First-principles data

We ran LDA on r2SCAN+rVV10 geometries on a vacuum-separated HfO2 (100) slab containing 8 cation planes and constructed from the tetragonal structure (space group P42/nmc) (top and bottom surfaces each with 5 H2O added per 37 Å², Miller indices of the 3.6 × 3.6 × 5.2 Å cell) (remark: the same calculation in r2SCAN+rVV10 missed its lab check; it may have no barrier to the lower form; rough, as the bare film leaves this phase; only metastable) and found that its ΔE_ads per H2O vs. the bare slab (exothermic if negative) is -1.335 eV.